First-principles data

Compound & Symmetry & Case & Method & Remark & E$_{bind}$ (positive if bound) for Fermi level at the host's own trapped hole's level [eV] \\
\hline
monoclinic HfO$_{2}$ & P2$_{1}$/c, no. 14 & defect pair of a sulfur-on-oxygen substitution and a scandium-on-hafnium substitution ($\mathrm{S_{O}}$–$\mathrm{Sc_{Hf}}$) & DFT-HSE06 & the host may rearrange around S_O–Sc_Hf(+7); S_O–Sc_Hf(+7) may not be converged; S_O(+8) may not be converged; the host may rearrange around Sc_Hf(+1); a level of S_O–Sc_Hf may be missing & 1.76 \\